r²SCAN on r²SCAN+rVV10 geometries run on adsorbate-free W(110), surface W atom (bonded to 10 W, and to 2 C of the adsorbate; level with the adsorbate-free surface's top heavy atom) beside the adsorbed product of the step W(CO)6 → W(CO)5* + CO*, surface coverage 0.88 nm⁻² (remark: the product may have lower forms) finished: Bader charge of W (ground state) = 0.37 e, Bader charge of W (with the core hole, counting its charge) = -0.22 e
r2SCAN run on 2H-WSe2 in P6_3/mmc, vacancy–oxygen defect pair (Vac_Se–O_Se), 2H phase, at the experimental lattice parameters, q = 0 finished: Bader charge of W (mean over 3 atoms 1.7 Å from the defect's centre) = 1.11 e, Bader charge of Se (mean over 6 atoms 3.5 Å from the defect's centre) = -0.56 e, Bader charge of Se (mean over 6 atoms 3.7 Å from the defect's centre) = -0.53 e
r2SCAN run on 2H-WS2 in P6_3/mmc, substitutional selenium on the sulfur site (Se_S), 2H phase, at the experimental lattice parameters, q = 0 finished: Bader charge of W (mean over 3 atoms 2.5 Å from the defect's centre) = 1.30 e, Bader charge of S (mean over 6 atoms 3.2 Å from the defect's centre) = -0.68 e, Bader charge of S (one atom 3.3 Å from the defect's centre) = -0.69 e, Bader charge of S (mean over 3 atoms 3.4 Å from the defect's centre) = -0.69 e, Bader charge of W (mean over 2 atoms 4.0 Å from the defect's centre) = 1.35 e, Bader charge of S (mean over 2 atoms 4.6 Å from the defect's centre) = -0.68 e